First-principles data

Task: estimate the RPBE//r²SCAN+rVV10 result for the reaction Zr(NMe2)* + F* + Ga(NMe2)3(g) → Zr(NMe2)2* + GaF(NMe2)2(g) at a top Zr atom (originally bonded to 6 F; already out on the surface, 6.4 Å from its lattice site) on fluorinated m-ZrO2(-111), F areal density 18.0 × 10¹⁴ cm⁻² (reconstructed surface, 1.33 nm² cell) (remark: not checked against measurements; includes a rearrangement of the surface; the surface has many rebuilt forms, and lower ones may exist; the surface is metastable, as it has a lower form).
Answer: reaction energy of the ligand uptake step 0.46 eV

Q: What does HSE06-D3(BJ)//r²SCAN+rVV10 give for the reaction Mg* + dmpe(g) → Mg(dmpe)* (dmpe = 1,2-bis(dimethylphosphino)ethane) at a top Mg atom (originally bonded to 5 Cl) on MgCl2(10-14) (1.56 nm² cell) (remark: not checked against measurements)?
A: The reaction energy of the ligand uptake step is -2.06 eV.

Task: estimate the r²SCAN+rVV10 result for the reaction ZrH* + F* + SiH4(g) → ZrH2* + SiH3F(g) at a top Zr atom (originally bonded to 6 F) on glassy ZrF4 (1.39 nm^2 surface supercell) (remark: not checked against measurements; one site of one small amorphous model).
Answer: reaction energy of the ligand uptake step 0.94 eV

Task: estimate the ωB97M-V//r²SCAN+rVV10 result for the reaction Ga* + F* + CH3SH(g) → Ga(SCH3)* + HF(g) at a top Ga atom (originally bonded to 5 F) on GaF3(01-12) at its fivefold site (2.01 nm² cell) (remark: not checked against measurements).
Answer: reaction energy of the ligand uptake step -0.25 eV

Task: estimate the rev-vdW-DF2//r²SCAN+rVV10 result for the reaction YH2* + F* + SiH4(g) → YH3* + SiH3F(g) at a top Y atom (originally bonded to 3 O and 3 F) on fluorine-terminated bixbyite-type Y2O3(111) with a F surface density of 3.1 nm⁻² (1.94 nm^2 surface supercell) (remark: not checked against measurements).
Answer: reaction energy of the ligand uptake step 1.27 eV

Task: estimate the RPBE//r²SCAN+rVV10 result for the reaction Ti(NMe2)3* + F* + HNMe2(g) → Ti(NMe2)4* + HF(g) at a top Ti atom (originally bonded to 4 O and 2 F) on fluorinated anatase TiO2(101) at an F density of 10.3 per nm² (1.16 nm^2 surface supercell) (remark: not checked against measurements; a state may be metastable).
Answer: reaction energy of the ligand uptake step 3.20 eV

Task: estimate the r²SCAN+rVV10 result for the reaction LaCl3(CO)* + CO(g) → LaCl3(CO)2* at a top La atom (originally bonded to 6 O) on adsorbate-free hexagonal La2O3(0001) surface (1.20 nm^2 surface supercell) (remark: not checked against measurements; a state may be metastable; the last uptake includes an O atom's return to its site).
Answer: reaction energy of the ligand uptake step -0.04 eV

Q: What does HSE06-D3(BJ)//r²SCAN+rVV10 give for the reaction Mn(Me2amd)* + Cl* + H(Me2amd)(g) → Mn(Me2amd)2* + HCl(g) (Me2amd = N,N'-dimethylacetamidinate) at a top Mn atom (originally bonded to 5 Cl) on (10-14) facet of MnCl2 (1.58 nm^2 surface supercell) (remark: not checked against measurements)?
A: The reaction energy of the ligand uptake step is 0.62 eV.

Task: estimate the ωB97M-V//r²SCAN+rVV10 result for the reaction ZnCl* + F* + HCl(g) → ZnCl2* + HF(g) at a top Zn atom (originally bonded to 5 F) on (101) facet of ZnF2 (1.32 nm^2 surface supercell) (remark: not checked against measurements; a state may be metastable).
Answer: reaction energy of the ligand uptake step -0.29 eV

Task: estimate the rev-vdW-DF2//r²SCAN+rVV10 result for the reaction Cu(OiPr)* + Cl* + iPrOH(g) → Cu(OiPr)2* + HCl(g) at a top Cu atom (originally bonded to 4 Cl) on (001) facet of CuCl2 (1.67 nm^2 surface supercell) (remark: not checked against measurements; a lower magnetic state may exist; a state may be metastable; its electronic state is in doubt).
Answer: reaction energy of the ligand uptake step 0.88 eV

Task: estimate the RPBE//r²SCAN+rVV10 result for the reaction Al(OiPr)2* + iPrOH(g) → Al(OiPr)3* + H* (on O) at a top Al atom (originally bonded to 3 O) on Al2O3(0001) (α phase, bare surface) (1.37 nm^2 surface supercell) (remark: not checked against measurements).
Answer: reaction energy of the ligand uptake step -2.17 eV

Q: What does rev-vdW-DF2//r²SCAN+rVV10 give for the reaction Sr* + F* + SiBr4(g) → SrBr* + SiFBr3(g) at a top Sr atom (originally bonded to 7 F) on SrF2(111) (1.29 nm² cell) (remark: not checked against measurements)?
A: The reaction energy of the ligand uptake step is -0.67 eV.

Q: What does RPBE//r²SCAN+rVV10 give for the reaction AlI* + F* + SiI4(g) → AlI2* + SiFI3(g) at a top Al atom (originally bonded to 6 F) on six-coordinate site of α-AlF3(01-12) (1.92 nm^2 surface supercell) (remark: not checked against measurements; a state may be metastable)?
A: The reaction energy of the ligand uptake step is 0.99 eV.

Task: estimate the RPBE//r²SCAN+rVV10 result for the reaction In(NH2)2* + F* + NH3(g) → In(NH2)3* + HF(g) at a top In atom (originally bonded to 3 O and 3 F) on fluorinated bixbyite In2O3(111), with 3.4 F per nm² (1.78 nm² cell) (remark: not checked against measurements).
Answer: reaction energy of the ligand uptake step 0.95 eV

Q: What does HSE06-D3(BJ)//r²SCAN+rVV10 give for the reaction Ni* + F* + HBr(g) → NiBr* + HF(g) at a top Ni atom (originally bonded to 5 F) on (110) facet of NiF2 (1.20 nm^2 surface supercell) (remark: not checked against measurements; a state may be metastable)?
A: The reaction energy of the ligand uptake step is -0.03 eV.

Q: What does HSE06-D3(BJ)//r²SCAN+rVV10 give for the reaction Ga* + F* + CH3OH(g) → Ga(OCH3)* + HF(g) at a top Ga atom (originally bonded to 3 N and 3 F) on GaN(0001) with F at three quarters of a monolayer relative to the top Ga layer (1.40 nm^2 surface supercell) (remark: not checked against measurements; the polar slab has an unscreened field)?
A: The reaction energy of the ligand uptake step is -0.39 eV.

Q: What does RPBE//r²SCAN+rVV10 give for the reaction Sn(acnac)* + F* + Hacnac(g) → Sn(acnac)2* + HF(g) (acnac = 4-iminopent-2-en-2-olate) at a top Sn atom (originally bonded to 5 O and 1 F) on fluorinated rutile SnO2(110), with 9.3 F per nm² (1.29 nm² cell) (remark: not checked against measurements; a state may be metastable; crowded by its periodic images; sensitive to the slab's thickness)?
A: The reaction energy of the ligand uptake step is 1.00 eV.

Q: What does rev-vdW-DF2//r²SCAN+rVV10 give for the reaction Ni(CO)2* + CO(g) → Ni(CO)3* at the added Ni atom (originally bonded to 3 Ni) on Ni(111) with an adatom (1.30 nm² cell) (remark: not checked against measurements; a ligand lies nearer to the terrace than to the adatom; a state may be metastable)?
A: The reaction energy of the ligand uptake step is -1.61 eV.

Task: estimate the rev-vdW-DF2//r²SCAN+rVV10 result for the reaction PbH* + F* + SiH4(g) → PbH2* + SiH3F(g) at a top Pb atom (originally bonded to 7 F) on β-PbF2(111) (1.35 nm² cell) (remark: not checked against measurements; a state may be metastable; may include a rearrangement of the surface).
Answer: reaction energy of the ligand uptake step 0.32 eV

Q: What does HSE06-D3(BJ)//r²SCAN+rVV10 give for the reaction Ba* + F* + SiH4(g) → BaH* + SiH3F(g) at a top Ba atom (originally bonded to 7 F) on (111) facet of BaF2 (1.48 nm^2 surface supercell) (remark: not checked against measurements)?
A: The reaction energy of the ligand uptake step is 1.29 eV.

Task: estimate the HSE06-D3(BJ)//r²SCAN+rVV10 result for the reaction Hf(acac)3* + F* + Hacac(g) → Hf(acac)4* + HF(g) at a top Hf atom (originally bonded to 6 F) on glassy HfOF2 (1.39 nm^2 surface supercell) (remark: not checked against measurements; a state may be metastable; crowded by its periodic images; one site of one small amorphous model).
Answer: reaction energy of the ligand uptake step 0.77 eV

Q: What does rev-vdW-DF2//r²SCAN+rVV10 give for the reaction Sc* + F* + CH3COOH(g) → Sc(CH3COO)* + HF(g) at a top Sc atom (originally bonded to 5 F) on fivefold site of ScF3(100) (1.62 nm^2 surface supercell) (remark: not checked against measurements; includes a rearrangement of the surface)?
A: The reaction energy of the ligand uptake step is -0.70 eV.

Q: What does RPBE//r²SCAN+rVV10 give for the reaction Ni* + Cl* + Hacnac(g) → Ni(acnac)* + HCl(g) (acnac = 4-iminopent-2-en-2-olate) at a top Ni atom (originally bonded to 5 Cl) on (10-14) facet of NiCl2 (1.44 nm^2 surface supercell) (remark: not checked against measurements)?
A: The reaction energy of the ligand uptake step is 0.85 eV.

Q: What does ωB97M-V//r²SCAN+rVV10 give for the reaction Ga(NH2)* + F* + NH3(g) → Ga(NH2)2* + HF(g) at a top Ga atom (originally bonded to 3 F and 2 O) on surface-fluorinated β-Ga2O3(010), 11.6 F nm⁻² (1.37 nm^2 surface supercell) (remark: not checked against measurements; the surface is metastable, as it has a lower form)?
A: The reaction energy of the ligand uptake step is -0.10 eV.